DFT results

* KLaBi (Imm2): MACE-MPA-0 (machine-learned potential) formation energy -0.41 eV per atom
* ordered Ta0.5Nb0.5WCN (Pmm2), periodic 1/1 multilayer: AM05 (remark: doubtful: it includes the strain energy of another functional's geometry) formation energy -0.71 eV per atom
* VCrMo2N4 (P-3m1), periodic 2/2 multilayer: GGA-PBEsol (remark: doubtful) formation energy -1.05 eV per atom
* TaAgS2 (P63mc): GGA-PBE formation energy -0.72 eV per atom
* ordered Hf0.25Ti0.25Zr0.5N (P-6m2), periodic 3/3 multilayer: GGA-PBE formation energy -1.65 eV per atom
* FeRuCo3Ni3 (P-4m2), periodic 1/1 multilayer: PET-OMat-S (machine-learned potential) formation energy 0.05 eV per atom
* GeSb2Se4, two-dimensional structure: rev-vdW-DF2 formation energy -0.20 eV per atom
* PbSiCSn (Pmn21): SCAN formation energy 0.26 eV per atom
* ordered Ta0.5Nb0.5WGeSi3 (Pc), periodic 2/2 multilayer: GGA-PBEsol formation energy -0.41 eV per atom
* Mg4ZnCdAs4 (P-4m2), 1 + 1 superlattice: GGA-PBE formation energy -0.38 eV per atom
* Cu3Ga (P63/mmc): SevenNet-0 (machine-learned potential) formation energy -0.10 eV per atom
* YNbO4 (yttrium niobate) (I-4m2): GGA-PBEsol formation energy -3.16 eV per atom
* YInOSe (Pmm2): GGA-PBE formation energy -1.61 eV per atom
* FeCoPtNi (R3m): GGA-PBE formation energy 0.02 eV per atom
* TaNbCN (P3m1), periodic 2/2 multilayer: MACE-MPA-0 (machine-learned potential) formation energy -0.62 eV per atom
* TaNbO4F2 (Pmma), 2 + 2 superlattice: GGA-PBEsol formation energy -2.86 eV per atom
* IrPtNi2GeSi3 (Pm), periodic 2/2 multilayer: PET-OMat-S (machine-learned potential) formation energy -0.53 eV per atom
* Pt2NiPdGe4 (Pm), periodic 1/1 multilayer: optB88-vdW formation energy -0.34 eV per atom
* Pt2NiPdSi2 (P-4m2), 1 + 1 superlattice: MACE-MPA-0 (machine-learned potential) formation energy -0.64 eV per atom
* Fe2Co2PdPtNi2 (R3m), periodic 1/1 multilayer: r²SCAN (remark: doubtful: it includes the strain energy of another functional's geometry) formation energy 0.03 eV per atom
* ZnCdHg4S2Te4 (P3m1), periodic 1/1 multilayer: PET-MAD-S 1.6 (machine-learned potential) formation energy -0.32 eV per atom
* Th2SiGeTe2 (P4/nmm), 2 + 2 superlattice: GGA-PBEsol formation energy -0.97 eV per atom
* GaAlO3 (Cm): LAK (remark: doubtful: it includes the strain energy of another functional's geometry) formation energy -2.75 eV per atom
* HfTaZr2Nb2N6 (P3m1), periodic 2/2 multilayer: GGA-PBE formation energy -1.33 eV per atom